Relaxed structures from a DFT study of an O vacancy holding one H in amorphous In-Sn oxide (In:Sn = 1:1)

They can include metastable forms and reference structures, such as a clean host or a free molecule. Learned potentials proposed many of the starting structures, and made any amorphous part.

A periodic cell (HIn28O97Sn28, charge -1), relaxed in r2SCAN:
154
Lattice="12.5843 0 0 0 12.5843 0 0 0 12.5843" pbc="T T T"
Sn 2.753 5.11 0.131
O 10.093 11.629 0.124
O 6.999 4.561 0.208
Sn 10.476 7.401 0.182
O 8.553 1.848 0.281
In 11.887 10.463 0.389
In 8.973 4.034 0.768
Sn 10.427 0.893 0.949
O 1.291 10.559 0.942
O 5.078 2.889 1.022
O 11.755 3.158 1
O 2.104 3.366 1.022
In 8.544 10.591 1.027
Sn 6.579 1.415 1.106
O 6.492 7.361 1.105
In 4.447 7.778 1.139
O 9.042 8.508 1.184
O 12.248 0.134 1.305
O 1.231 5.8 1.3
O 9.825 5.872 1.342
O 4.59 10.944 1.448
O 11.785 8.346 1.484
O 7.221 12.16 1.467
O 2.375 0.296 1.674
O 4.192 5.583 1.771
In 3.447 1.998 1.867
Sn 6.007 4.483 1.98
O 2.883 8.601 2.151
Sn 2.793 10.619 2.212
Sn 0.519 4.029 2.261
O 7.057 9.735 2.344
In 0.996 7.57 2.428
O 7.208 2.843 2.456
O 9.61 0.917 2.747
O 9.746 3.61 2.654
Sn 7.751 7.843 2.658
O 10.031 10.722 2.729
O 5.311 0.84 2.817
O 7.344 5.735 2.978
Sn 6.03 11.373 2.966
In 0.653 0.237 3.143
O 12.067 5.381 3.331
Sn 10.1 5.423 3.371
In 10.819 8.95 3.404
O 0.449 2.311 3.521
O 2.165 4.209 3.631
O 9.56 7.333 3.639
O 0.302 9.056 3.79
O 3.161 1.813 3.942
O 5.089 4.065 3.852
Sn 3.586 5.587 3.917
O 2.079 11.412 3.854
In 8.566 2.594 4.049
O 1.949 6.765 4.095
O 4.909 7.035 4.111
O 4.635 10.373 4.118
Sn 9.866 12.128 4.199
O 7.365 11.999 4.312
Sn 5.043 1.99 4.581
O 7.238 8.146 4.583
O 11.865 12.417 4.641
In 6.664 6.14 4.943
Sn 1.75 2.76 5.003
O 9.075 4.58 4.977
O 9.503 1.275 5.336
O 6.842 2.032 5.41
In 5.43 8.879 5.419
O 10.844 9.754 5.411
H 9.144 11.189 5.462
O 11.978 7.022 5.587
In 3.196 11.151 5.643
O 4.601 0.222 5.721
Sn 0.15 9.245 5.788
Sn 1.244 6.158 5.893
O 0.695 4.164 5.965
O 3.207 5.491 6.002
O 1.797 1.17 6.308
O 1.154 10.915 6.304
In 6.845 12.404 6.282
O 4.237 2.805 6.384
O 6.772 4.786 6.45
O 1.588 8.06 6.515
Sn 0.011 0.029 6.788
O 9.066 6.93 6.763
O 5.902 7.227 6.788
O 3.849 9.432 6.807
O 6.279 10.465 6.841
O 11.684 2.092 7.049
Sn 8.746 4.871 6.981
In 9.957 10.515 7.227
Sn 9.746 1.42 7.305
Sn 11.017 6.899 7.319
Sn 3.732 1.163 7.449
O 10.718 4.851 7.366
In 6.303 3.016 7.461
O 8.474 2.951 7.595
In 4.544 5.785 7.568
O 8.629 12.299 7.554
O 11.521 8.86 7.663
Sn 12.472 3.782 7.822
O 5.888 1.019 7.936
O 0.443 5.898 7.959
O 3.471 11.821 7.97
In 7.508 7.659 8.132
In 2.173 8.497 8.415
O 8.6 9.415 8.4
Sn 5 10.22 8.377
O 1.745 3.325 8.459
O 0.661 0.3 8.768
O 5.276 4.304 8.793
O 8.13 5.632 8.852
O 3.341 6.81 8.888
O 0.822 10.078 8.867
O 6.008 8.636 9.241
O 10.195 1.535 9.251
O 10.939 7.029 9.346
O 3.819 1.668 9.444
O 10.543 10.861 9.412
O 3.486 9.624 9.647
In 2.074 11.508 9.617
O 11.79 4.2 9.724
Sn 11.82 9.194 9.712
In 8.199 10.864 9.85
O 5.837 11.338 9.883
In 11.555 0.071 10.004
In 5.914 0.904 10.081
Sn 0.181 6.032 10.106
O 0.85 7.863 10.096
Sn 2.546 3.025 10.219
O 7.048 2.72 10.306
In 9.661 5.578 10.252
In 4.35 7.75 10.447
O 8.001 0.21 10.508
Sn 8.905 1.956 10.778
In 6.002 4.482 10.819
O 6.066 6.565 10.906
O 1.4 4.714 11.12
O 0.162 11.49 11.237
O 1.209 1.911 11.25
O 9.587 3.809 11.322
O 3.917 4.039 11.342
O 3.073 11.941 11.353
O 8.857 7.082 11.48
O 10.886 1.436 11.621
In 12.121 3.266 11.594
O 11.138 9.004 11.588
O 11.456 5.963 11.684
O 7.779 9.886 11.671
Sn 7.111 8.008 11.867
In 4.922 11.124 11.913
O 5.171 8.998 12.038
O 5.541 0.604 12.131
O 3.333 6.921 12.13
In 1.424 0.086 12.443

A periodic cell (HIn28O97Sn28, charge -1), relaxed in HSE06:
154
Lattice="12.5843 0 0 0 12.5843 0 0 0 12.5843" pbc="T T T"
Sn 2.75 5.096 0.137
O 10.014 11.71 0.063
O 8.53 1.851 0.239
O 6.972 4.574 0.226
Sn 10.477 7.419 0.22
In 11.801 10.537 0.534
In 8.951 4.056 0.723
Sn 10.411 0.939 0.882
O 5.085 2.875 1.003
O 11.762 3.214 0.973
O 2.118 3.376 1.042
Sn 6.561 1.396 1.102
O 6.486 7.442 1.142
In 4.425 7.732 1.124
O 1.228 10.617 1.055
In 8.564 10.622 1.051
O 9.07 8.542 1.233
O 12.241 0.231 1.258
O 1.25 5.788 1.317
O 9.773 5.889 1.34
O 4.565 10.898 1.445
O 11.801 8.245 1.544
O 7.198 12.158 1.502
O 2.395 0.34 1.628
O 4.199 5.567 1.775
In 3.458 2.023 1.89
Sn 6.003 4.451 1.997
O 2.849 8.554 2.113
Sn 2.789 10.546 2.243
Sn 0.518 4.041 2.254
O 7.169 9.787 2.435
O 7.181 2.798 2.466
In 0.976 7.523 2.476
O 10.455 10.742 2.509
O 9.686 3.622 2.608
O 9.655 0.906 2.689
Sn 7.765 7.855 2.678
O 5.249 0.841 2.79
In 0.752 0.278 3.043
O 7.316 5.739 2.978
Sn 5.972 11.347 2.962
Sn 10.078 5.416 3.345
O 12.037 5.37 3.311
In 10.842 8.939 3.415
O 0.452 2.333 3.496
O 9.565 7.339 3.648
O 2.142 4.216 3.651
O 5.065 4.035 3.838
O 2.116 11.434 3.835
Sn 3.578 5.557 3.938
O 0.297 9.014 3.868
O 3.15 1.842 3.966
In 8.572 2.574 4.033
O 1.951 6.748 4.129
O 4.88 7.002 4.144
O 4.576 10.292 4.078
Sn 10.166 12.18 4.103
O 7.104 12.014 4.379
Sn 5.049 1.936 4.581
O 7.207 8.121 4.583
O 12.055 12.482 4.605
H 8.974 11.237 4.804
In 6.636 6.131 4.933
Sn 1.709 2.764 5.002
O 9.123 4.57 4.965
O 9.657 1.332 5.26
O 6.85 2.039 5.393
In 5.419 8.867 5.426
O 10.831 9.875 5.426
O 11.987 7.041 5.642
In 3.186 11.114 5.631
O 4.541 0.202 5.735
Sn 0.126 9.254 5.843
Sn 1.252 6.176 5.925
O 0.71 4.185 5.995
O 3.203 5.486 6.027
O 1.165 10.907 6.33
In 6.806 12.37 6.328
O 1.801 1.22 6.353
O 4.299 2.776 6.396
O 6.819 4.789 6.424
O 1.572 8.067 6.569
Sn 0.048 0.039 6.827
O 9.094 6.945 6.769
O 5.898 7.215 6.797
O 3.856 9.435 6.792
O 6.271 10.432 6.877
Sn 8.772 4.884 6.96
O 11.71 2.12 7.1
Sn 9.779 1.439 7.236
In 9.984 10.51 7.285
O 8.728 12.27 7.331
Sn 3.742 1.15 7.442
In 6.317 3.017 7.421
O 10.725 4.871 7.399
Sn 11.024 6.905 7.36
O 8.496 2.953 7.553
In 4.542 5.789 7.58
O 11.52 8.873 7.687
Sn 12.478 3.809 7.847
O 5.911 1.011 7.927
O 0.434 5.911 8.002
O 3.483 11.82 8.001
In 7.512 7.666 8.11
O 8.575 9.438 8.415
Sn 4.985 10.186 8.383
O 1.737 3.36 8.496
In 2.13 8.453 8.478
O 0.66 0.276 8.812
O 5.328 4.322 8.772
O 8.158 5.666 8.827
O 3.346 6.801 8.902
O 0.81 10.052 8.935
O 10.144 1.456 9.208
O 6.009 8.611 9.244
O 3.831 1.675 9.422
O 10.931 7.062 9.375
O 10.532 10.829 9.448
O 3.479 9.585 9.634
In 2.083 11.492 9.602
O 11.796 4.194 9.753
Sn 11.816 9.196 9.792
In 8.18 10.819 9.916
O 5.814 11.306 9.892
In 11.532 0.049 10.016
In 5.914 0.875 10.066
Sn 0.15 6.02 10.148
O 0.823 7.84 10.143
Sn 2.563 3.015 10.217
O 7.016 2.697 10.309
In 9.627 5.627 10.276
O 7.994 0.205 10.41
In 4.367 7.728 10.445
Sn 8.885 1.96 10.733
In 5.993 4.464 10.821
O 6.07 6.548 10.942
O 1.389 4.717 11.145
O 1.26 1.908 11.263
O 9.489 3.833 11.273
O 3.907 4.039 11.328
O 0.093 11.489 11.299
O 3.046 11.879 11.353
O 8.848 7.128 11.51
O 10.875 1.497 11.572
In 12.193 3.243 11.593
O 11.409 5.984 11.691
O 11.154 9.036 11.676
O 7.754 9.879 11.723
Sn 7.089 8.005 11.889
In 4.9 11.105 11.912
O 5.152 8.98 12.034
O 5.564 0.56 12.116
O 3.346 6.884 12.117
In 1.418 0.052 12.433

A periodic cell (In28O98Sn28), relaxed in r2SCAN:
154
Lattice="12.5843 0 0 0 12.5843 0 0 0 12.5843" pbc="T T T"
Sn 2.78 5.147 0.105
O 10.112 11.617 0.096
O 7.041 4.554 0.216
Sn 10.511 7.397 0.186
O 8.573 1.855 0.293
In 11.925 10.501 0.326
In 9.05 4.055 0.742
Sn 10.435 0.87 0.928
O 11.755 3.217 0.924
O 1.32 10.593 0.896
O 2.115 3.393 0.964
In 8.589 10.558 1.015
O 5.119 2.864 1.071
O 6.508 7.374 1.109
In 4.453 7.811 1.136
Sn 6.621 1.395 1.155
O 12.291 0.164 1.276
O 1.259 5.857 1.262
O 9.163 8.508 1.315
O 9.905 5.877 1.36
O 11.845 8.351 1.484
O 4.688 10.941 1.456
O 7.357 12.175 1.55
O 2.426 0.307 1.63
O 4.229 5.6 1.74
In 3.434 2.047 1.838
Sn 6.053 4.482 1.99
O 2.897 8.683 2.141
Sn 2.851 10.713 2.138
Sn 0.527 4.074 2.163
In 1.015 7.665 2.392
O 7.121 9.71 2.353
O 7.223 2.826 2.517
O 9.774 3.613 2.632
Sn 7.751 7.804 2.694
O 10.14 10.777 2.657
O 9.749 0.915 2.785
O 5.446 0.772 2.909
O 7.371 5.729 3.003
Sn 6.187 11.358 3.029
In 0.678 0.266 3.12
O 12.12 5.372 3.305
In 10.713 8.921 3.292
O 0.543 2.35 3.439
Sn 10.161 5.401 3.414
O 2.197 4.292 3.533
O 9.546 7.292 3.71
O 2.113 11.41 3.822
O 3.251 1.911 3.91
O 5.131 4.155 3.882
Sn 3.576 5.674 3.867
O 0.097 9.139 3.892
In 8.675 2.524 4.044
O 1.938 6.875 4.041
O 4.905 7.1 4.047
O 4.759 10.435 4.159
Sn 9.935 12.046 4.215
O 7.721 11.742 4.423
Sn 5.122 2.061 4.577
O 7.223 8.11 4.617
O 11.981 12.548 4.727
Sn 1.807 2.888 4.918
O 9.237 4.455 5.001
In 6.601 6.102 4.955
O 10.465 10.284 5.315
O 9.516 1.1 5.36
O 6.924 1.93 5.374
In 5.414 8.853 5.434
O 11.797 6.878 5.474
In 3.236 11.18 5.612
O 4.632 0.265 5.703
Sn 1.126 6.266 5.78
Sn 12.54 9.561 5.814
O 0.685 4.221 5.897
O 3.108 5.566 5.936
O 1.933 1.341 6.258
O 1.134 11.093 6.307
In 6.813 12.399 6.25
O 4.362 2.86 6.401
O 6.853 4.699 6.393
O 1.318 8.192 6.441
Sn 0.207 0.301 6.716
O 8.991 6.873 6.762
O 5.805 7.121 6.772
O 3.763 9.42 6.762
O 6.201 10.458 6.814
O 11.73 2.121 7.004
Sn 8.784 4.794 6.964
Sn 10.959 6.912 7.246
Sn 9.762 1.263 7.327
In 9.724 10.475 7.325
O 11.334 8.951 7.409
O 11.044 12.19 7.401
Sn 3.811 1.205 7.45
In 6.368 3.018 7.534
O 10.715 4.864 7.454
O 8.522 2.865 7.558
In 4.392 5.71 7.56
O 8.459 12.224 7.558
Sn 12.505 3.828 7.765
O 0.42 5.964 7.901
O 3.463 11.849 7.925
O 5.895 1.022 7.958
In 7.401 7.537 8.149
In 2.105 8.508 8.3
O 1.791 3.42 8.422
Sn 4.938 10.23 8.355
O 8.442 9.32 8.479
O 0.738 0.36 8.704
O 5.282 4.332 8.79
O 0.671 10.076 8.773
O 8.132 5.562 8.869
O 3.236 6.813 8.858
O 5.872 8.595 9.169
O 10.201 1.536 9.25
O 10.911 7.176 9.262
O 3.843 1.707 9.441
O 10.403 10.718 9.546
O 3.382 9.636 9.58
In 2.017 11.465 9.574
O 11.854 4.222 9.687
Sn 11.736 9.136 9.692
In 11.52 12.548 9.804
In 8.12 10.828 9.909
O 5.812 11.312 9.887
O 0.835 7.893 10.048
In 5.924 0.895 10.105
Sn 0.246 6.039 10.058
Sn 2.573 3.074 10.193
In 9.693 5.615 10.228
O 7.066 2.718 10.273
In 4.283 7.756 10.407
O 7.998 0.202 10.515
Sn 8.925 1.942 10.78
In 6.038 4.482 10.814
O 6.048 6.566 10.856
O 1.457 4.757 11.082
O 0.178 11.538 11.15
O 1.244 1.95 11.215
O 9.624 3.809 11.286
O 3.957 4.05 11.349
O 3.072 11.941 11.299
In 12.097 3.207 11.512
O 8.857 7.077 11.52
O 10.89 1.393 11.597
O 11.448 6.007 11.583
O 11.179 8.985 11.621
O 7.764 9.842 11.725
Sn 7.076 7.971 11.85
In 4.906 11.122 11.914
O 5.152 8.989 12
O 3.332 6.965 12.122
O 5.59 0.579 12.169
In 1.434 0.132 12.381

A periodic cell (HIn28O97Sn28, charge +1), relaxed in r2SCAN:
154
Lattice="12.5843 0 0 0 12.5843 0 0 0 12.5843" pbc="T T T"
O 10.032 11.682 0.008
Sn 2.783 5.082 0.139
O 8.534 1.858 0.205
O 7.011 4.562 0.206
Sn 10.455 7.37 0.214
In 11.75 10.478 0.611
In 9.005 4.036 0.696
Sn 10.386 0.916 0.875
In 8.529 10.542 0.919
O 5.11 2.859 1.028
O 11.76 3.14 0.969
O 2.122 3.341 1.04
O 1.193 10.597 1.029
Sn 6.607 1.394 1.097
In 4.387 7.775 1.126
O 8.868 8.389 1.078
O 12.233 0.157 1.183
O 6.408 7.299 1.174
O 1.245 5.788 1.282
O 9.861 5.833 1.343
O 4.621 10.881 1.424
O 7.263 12.136 1.459
O 2.428 0.26 1.56
O 11.701 8.303 1.631
In 3.477 1.963 1.831
O 4.186 5.54 1.766
Sn 6.036 4.471 1.98
O 2.795 8.595 2.118
Sn 0.528 4.016 2.224
Sn 2.813 10.604 2.164
In 0.898 7.543 2.436
O 7.137 9.727 2.378
O 7.2 2.812 2.478
O 10.152 10.657 2.472
O 9.75 3.588 2.6
O 9.527 0.882 2.653
Sn 7.699 7.793 2.695
O 5.379 0.784 2.852
Sn 6.083 11.349 2.937
In 0.761 0.246 2.965
O 7.379 5.685 3.022
O 12.094 5.379 3.282
Sn 10.129 5.391 3.365
O 0.478 2.271 3.538
O 2.125 4.248 3.64
O 9.529 7.304 3.633
In 10.693 8.971 3.573
O 2.096 11.41 3.807
O 3.215 1.857 3.927
O 5.113 4.109 3.873
Sn 3.558 5.618 3.859
In 8.625 2.564 4.026
O 4.881 7.063 4.038
O 0.119 9.154 3.981
Sn 9.626 11.988 4.015
O 1.932 6.84 4.064
O 4.709 10.4 4.092
O 7.568 11.839 4.323
O 11.734 12.521 4.289
H 11.522 0.87 4.471
Sn 5.109 2.048 4.572
O 7.213 8.087 4.619
In 6.558 6.08 4.947
Sn 1.788 2.79 5.003
O 9.312 4.457 5.002
O 9.63 1.148 5.234
O 10.054 10.384 5.159
O 6.933 1.936 5.361
In 5.421 8.845 5.404
O 11.91 6.834 5.545
In 3.291 11.215 5.57
O 4.664 0.26 5.696
Sn 1.196 6.158 5.811
O 3.159 5.495 5.944
Sn 0.32 9.429 5.906
O 0.705 4.17 5.988
O 1.257 11.105 6.287
In 6.844 12.416 6.257
O 1.896 1.27 6.386
O 4.363 2.837 6.402
O 6.905 4.684 6.366
O 1.56 8.032 6.535
O 9.049 6.947 6.75
O 3.837 9.454 6.69
O 5.82 7.103 6.766
O 6.28 10.483 6.807
Sn 8.83 4.867 6.938
Sn 0.147 0.198 6.982
O 11.716 2.199 7.072
O 11.344 9.03 7.083
Sn 9.816 1.389 7.221
In 9.718 10.39 7.229
Sn 11.004 7.008 7.28
O 8.702 12.252 7.364
Sn 3.828 1.188 7.455
O 8.575 2.92 7.549
In 6.407 3.027 7.538
O 10.735 4.971 7.561
In 4.427 5.703 7.567
O 5.949 1.014 7.934
Sn 12.512 3.879 7.867
O 3.494 11.836 7.943
O 0.518 5.969 8.045
In 7.418 7.532 8.154
Sn 4.951 10.2 8.302
O 1.76 3.328 8.504
In 2.087 8.297 8.495
O 8.456 9.329 8.46
O 0.692 9.926 8.675
O 5.32 4.327 8.785
O 8.178 5.588 8.827
O 0.665 0.237 8.936
O 3.298 6.689 8.978
O 5.876 8.582 9.115
O 10.19 1.409 9.19
O 11.038 7.362 9.276
O 3.875 1.665 9.448
O 10.501 10.758 9.352
O 3.409 9.565 9.545
In 2.065 11.33 9.521
O 11.823 4.254 9.77
In 8.077 10.805 9.869
O 5.801 11.289 9.852
Sn 11.862 9.285 9.967
In 5.911 0.873 10.087
In 11.452 12.533 10.076
O 7.042 2.711 10.214
Sn 2.585 2.987 10.245
In 9.779 5.601 10.156
Sn 0.281 6.069 10.162
O 0.904 7.924 10.318
O 7.993 0.192 10.435
In 4.396 7.723 10.439
Sn 8.901 1.964 10.685
In 6.035 4.484 10.812
O 6.145 6.57 10.872
O 9.571 3.813 11.24
O 1.424 4.681 11.152
O 0.077 11.201 11.173
O 1.26 1.856 11.28
O 3.024 11.786 11.294
O 3.953 4.006 11.356
O 8.898 7.008 11.446
O 10.894 1.445 11.557
In 12.187 3.215 11.571
O 11.453 6.028 11.617
O 7.709 9.828 11.661
O 11.043 9.039 11.766
In 4.917 11.069 11.886
Sn 7.181 7.909 11.982
O 5.173 8.953 12.034
O 5.54 0.553 12.136
O 3.361 6.878 12.105
In 1.391 12.533 12.344

A periodic cell (HIn28O97Sn28, charge +1), relaxed in HSE06:
154
Lattice="12.5843 0 0 0 12.5843 0 0 0 12.5843" pbc="T T T"
O 9.996 11.644 0.015
Sn 2.787 5.088 0.142
O 8.512 1.836 0.195
O 6.981 4.553 0.214
Sn 10.449 7.373 0.229
In 11.733 10.477 0.603
In 8.975 4.036 0.678
Sn 10.327 0.86 0.858
In 8.501 10.523 0.931
O 5.097 2.832 1.041
O 11.806 3.21 0.964
Sn 6.586 1.382 1.096
O 2.15 3.371 1.066
In 4.37 7.78 1.102
O 8.854 8.383 1.078
O 1.155 10.628 1.074
O 12.19 0.174 1.171
O 6.391 7.341 1.174
O 1.274 5.807 1.303
O 9.839 5.831 1.327
O 4.594 10.903 1.424
O 2.395 0.285 1.544
O 7.241 12.13 1.452
O 11.698 8.293 1.642
In 3.46 1.963 1.85
O 4.192 5.539 1.774
Sn 6.021 4.449 1.987
O 2.786 8.608 2.098
Sn 0.548 4.04 2.227
Sn 2.797 10.61 2.157
O 7.136 9.731 2.392
O 7.187 2.796 2.47
In 0.895 7.542 2.461
O 10.132 10.65 2.48
O 9.508 0.868 2.643
O 9.716 3.596 2.57
Sn 7.694 7.791 2.687
In 0.729 0.242 2.936
O 5.374 0.777 2.861
Sn 6.08 11.355 2.936
O 7.345 5.694 3.005
Sn 10.123 5.387 3.333
O 12.079 5.378 3.27
O 0.495 2.267 3.529
O 9.534 7.304 3.603
In 10.682 8.985 3.593
O 2.111 4.258 3.674
O 2.104 11.433 3.789
O 3.221 1.88 3.939
O 5.101 4.089 3.861
Sn 3.564 5.606 3.863
In 8.627 2.565 4.007
O 0.107 9.122 4.01
Sn 9.614 11.991 4.017
O 1.944 6.832 4.078
O 4.874 7.044 4.07
O 4.727 10.406 4.086
O 11.714 12.505 4.25
O 7.561 11.855 4.316
H 11.505 0.841 4.478
Sn 5.11 2.038 4.573
O 7.209 8.081 4.599
In 6.56 6.088 4.937
Sn 1.77 2.775 5.002
O 9.325 4.468 4.977
O 9.652 1.176 5.217
O 10.017 10.394 5.159
O 6.933 1.937 5.346
In 5.441 8.857 5.39
In 3.299 11.219 5.546
O 11.975 6.828 5.595
O 4.664 0.257 5.699
Sn 1.243 6.145 5.833
Sn 0.37 9.388 5.921
O 0.751 4.168 6.03
O 3.194 5.5 5.957
O 6.939 4.703 6.344
O 1.281 11.072 6.29
In 6.86 12.421 6.256
O 1.908 1.278 6.396
O 4.396 2.818 6.407
O 1.599 8.008 6.586
O 3.872 9.481 6.646
O 9.086 6.959 6.726
O 5.856 7.122 6.765
O 6.29 10.506 6.819
Sn 8.857 4.887 6.916
Sn 0.163 0.183 6.984
O 11.363 9.036 7.05
O 11.716 2.215 7.108
Sn 9.827 1.421 7.209
In 9.764 10.426 7.24
Sn 11.021 7.018 7.288
O 8.741 12.282 7.314
Sn 3.852 1.18 7.452
O 8.585 2.946 7.527
In 6.415 3.039 7.496
O 10.754 4.987 7.556
In 4.468 5.738 7.569
O 5.966 1.03 7.927
Sn 12.512 3.888 7.891
O 3.508 11.842 7.955
O 0.532 5.956 8.11
In 7.456 7.568 8.122
Sn 4.945 10.195 8.28
O 8.466 9.372 8.437
O 1.733 3.32 8.548
In 2.053 8.243 8.567
O 0.699 9.89 8.725
O 5.375 4.354 8.761
O 8.224 5.639 8.796
O 0.663 0.199 8.939
O 3.347 6.698 8.984
O 5.905 8.598 9.101
O 10.167 1.392 9.189
O 11.029 7.391 9.264
O 10.537 10.744 9.341
O 3.882 1.679 9.435
O 3.413 9.547 9.508
In 2.075 11.313 9.501
O 11.813 4.235 9.796
O 5.776 11.286 9.847
In 8.002 10.783 9.867
Sn 11.845 9.262 9.975
In 5.917 0.871 10.075
In 11.443 12.526 10.059
O 7.033 2.7 10.242
In 9.762 5.606 10.175
Sn 0.266 6.038 10.194
Sn 2.587 2.975 10.255
O 7.988 0.178 10.401
In 4.434 7.737 10.43
O 0.878 7.887 10.354
Sn 8.888 1.951 10.683
In 6.02 4.478 10.809
O 6.153 6.567 10.887
O 9.52 3.81 11.232
O 1.421 4.678 11.175
O 0.037 11.228 11.208
O 1.276 1.855 11.293
O 3.943 4.005 11.347
O 2.985 11.749 11.295
O 8.895 7.013 11.459
O 10.867 1.44 11.567
In 12.2 3.182 11.582
O 11.418 6.044 11.606
O 7.709 9.803 11.66
O 11.055 9.026 11.777
In 4.882 11.079 11.884
Sn 7.183 7.899 11.991
O 5.155 8.97 12.027
O 5.548 0.538 12.118
O 3.389 6.859 12.09
In 1.367 12.526 12.338

A periodic cell (HIn28O97Sn28, charge +1), relaxed in r2SCAN:
154
Lattice="12.5843 0 0 0 12.5843 0 0 0 12.5843" pbc="T T T"
O 10.108 11.647 0.074
O 7.019 4.541 0.226
Sn 2.774 5.117 0.151
Sn 10.493 7.407 0.177
O 8.574 1.852 0.264
In 11.905 10.488 0.388
In 9.024 4.066 0.726
Sn 10.439 0.9 0.934
O 1.311 10.575 0.939
O 11.766 3.171 0.98
O 2.105 3.364 1.013
In 8.602 10.555 1.018
Sn 6.628 1.375 1.147
O 5.114 2.831 1.072
O 6.52 7.349 1.121
In 4.468 7.784 1.166
O 12.288 0.167 1.268
O 1.245 5.814 1.31
O 9.17 8.496 1.337
O 9.91 5.871 1.358
O 11.858 8.346 1.439
O 4.696 10.929 1.469
O 7.354 12.155 1.551
O 2.429 0.286 1.654
O 4.226 5.565 1.766
In 3.44 2.022 1.868
Sn 6.047 4.449 2.007
Sn 0.529 4.035 2.249
O 2.916 8.668 2.156
Sn 2.86 10.698 2.155
In 1.038 7.665 2.364
O 7.138 9.694 2.368
O 7.208 2.796 2.52
O 9.734 3.598 2.613
O 10.153 10.745 2.63
Sn 7.75 7.784 2.71
O 9.697 0.897 2.769
O 5.45 0.745 2.92
O 7.378 5.696 3.027
Sn 6.189 11.336 3.03
In 0.684 0.245 3.126
In 10.71 8.881 3.248
O 12.098 5.316 3.394
Sn 10.137 5.372 3.398
O 0.508 2.322 3.548
O 2.202 4.231 3.606
O 9.549 7.265 3.729
O 0.098 9.098 3.837
O 2.121 11.386 3.837
O 3.231 1.829 3.935
O 5.123 4.102 3.893
Sn 3.58 5.631 3.881
In 8.65 2.502 4.032
O 1.938 6.831 4.017
O 4.904 7.07 4.058
O 4.787 10.417 4.187
Sn 9.917 12.018 4.185
O 7.741 11.737 4.431
Sn 5.109 2.008 4.584
O 7.23 8.088 4.635
O 11.921 12.441 4.637
Sn 1.839 2.816 5.005
O 9.33 4.384 5.038
In 6.586 6.088 4.97
O 9.588 1.133 5.341
O 10.456 10.263 5.342
O 6.913 1.899 5.4
O 11.848 6.999 5.535
In 5.436 8.838 5.455
In 3.222 11.139 5.62
O 4.624 0.22 5.729
Sn 1.156 6.254 5.769
Sn 12.558 9.407 5.776
O 0.704 4.217 5.946
H 11.489 2.727 5.956
O 3.123 5.556 5.953
O 1.813 1.24 6.323
O 1.123 10.967 6.276
In 6.809 12.368 6.258
O 4.275 2.814 6.385
O 6.885 4.66 6.372
O 1.424 8.156 6.433
Sn 0.061 0.065 6.761
O 8.993 6.88 6.783
O 5.811 7.093 6.796
O 3.814 9.41 6.789
O 11.595 2.39 6.866
O 6.274 10.431 6.869
Sn 8.8 4.787 6.972
Sn 9.726 1.268 7.315
Sn 10.952 6.933 7.291
In 9.666 10.319 7.285
O 11.367 8.949 7.437
Sn 3.769 1.159 7.456
In 6.343 3.005 7.521
O 10.731 4.912 7.499
O 8.607 12.153 7.463
O 8.514 2.85 7.588
In 4.375 5.72 7.592
O 5.908 0.999 7.946
Sn 12.575 3.964 7.854
O 0.462 6.01 7.962
O 3.45 11.815 7.956
In 7.385 7.492 8.196
In 2.125 8.501 8.322
Sn 4.96 10.21 8.383
O 1.801 3.378 8.46
O 8.478 9.251 8.572
O 0.64 0.307 8.755
O 5.275 4.316 8.784
O 0.711 10.068 8.765
O 8.143 5.535 8.874
O 3.22 6.795 8.907
O 10.278 1.538 9.201
O 5.877 8.572 9.201
O 10.943 7.199 9.306
O 3.853 1.68 9.445
O 10.478 10.822 9.364
O 3.402 9.623 9.61
In 2.026 11.45 9.606
O 11.862 4.259 9.739
Sn 11.768 9.188 9.715
In 8.149 10.813 9.939
O 5.848 11.296 9.901
In 11.532 0.017 9.997
In 5.939 0.882 10.094
Sn 0.267 6.091 10.139
O 0.857 7.94 10.123
Sn 2.592 3.035 10.232
In 9.716 5.621 10.224
O 7.066 2.714 10.269
O 8.054 0.222 10.401
In 4.271 7.743 10.447
Sn 8.939 1.971 10.749
In 6.029 4.466 10.821
O 6.043 6.547 10.86
O 1.445 4.737 11.127
O 1.243 1.919 11.235
O 0.189 11.459 11.195
O 9.626 3.822 11.281
O 3.082 11.928 11.325
O 3.953 4.032 11.374
O 8.846 7.058 11.524
O 10.901 1.434 11.589
In 12.154 3.251 11.577
O 11.457 6.014 11.625
O 11.093 9.041 11.603
O 7.775 9.829 11.74
Sn 7.068 7.957 11.856
In 4.92 11.105 11.928
O 5.16 8.97 12.025
O 5.633 0.55 12.151
O 3.327 6.937 12.163
In 1.443 0.093 12.414
